| Compound | Space group | System | Functional | Calculated width of the largest electronic gap close to EF [eV] | Calculated E_LUMO − E_HOMO [eV] |
|---|---|---|---|---|---|
| Ga3N2P | R3 | In substituting for Ga (next to 3 N and 1 P), 1 in 24 | DFT-HSE06 | 1.104 | 1.104 |